Computed values

Formula, Space group, System, Theory, Remark, Result
CuHgInTe3, "C2221, orthorhombic", -, r2SCAN meta-GGA, -, bulk modulus 46 GPa
Bi4ZnO9, "P2/c, monoclinic", -, HSE06 hybrid DFT, -, net moment 0.00 μB per atom
Ho2GeCl2, "P-3m1, trigonal", -, HSE06 hybrid DFT, 4f levels left out, calculated least direct gap 1.04 eV
Ti6C5, "P-3m1, trigonal", -, r2SCAN meta-GGA, the magnetic order is undecided, largest atomic moment 0.23 μB; magnetisation 0.00 T; size of the spin polarisation at Fermi level 0.00 %; lead of parallel spins over the best other order -2 meV per magnetic atom
LaGaTeO6, P312, temperature: 300, r2SCAN meta-GGA, -, lattice thermal conductivity along c at 300 K by the Boltzmann equation in r2SCAN 6.90 W/(m K)
chalcopyrite cadmium tin diarsenide, -, -, r²SCAN+rVV10, "only rough, in a semimetal", ratio of the second-greatest to the greatest of the three principal plasma energies 0.79
Li2BiNi3O8, "P4332, cubic", -, r²SCAN+U, -, density 5.95 g/cm³; energy above competing phases 31 meV/atom
BaSrZnP2, "Cmc21, orthorhombic", "temperature: 900, bands: hse06, doping: 19", "Boltzmann transport with scattering in proportion to the density of states (r²SCAN's bands fitted to HSE06's, with spin-orbit coupling)", -, "Seebeck coefficient with 10¹⁹ electrons per cm³ at 900 K, with scattering in proportion to the density of states -290 μV/K; Seebeck coefficient with 10¹⁹ holes per cm³ at 900 K, with scattering in proportion to the density of states 339 μV/K"
hexagonal zirconium(II) oxide, -, -, r2SCAN meta-GGA, -, net moment 0.00 μB per atom
CuMg2InSe4, Cm, -, "r²SCAN with the gap of HSE06, with independent particles", -, highest principal refractive index at 1310 nm 2.69
R-Nb2O5, C2/m, -, "r²SCAN, with a core hole", -, mean O 1s binding energy with a core hole 528.13 eV; range of the O 1s binding energies over the sites 0.63 eV
Rb3TlO3, "P21/c, monoclinic", -, r²SCAN+rVV10, -, density 5.41 g/cm³; energy above competing phases -20 meV/atom; cohesive energy 3.17 eV/atom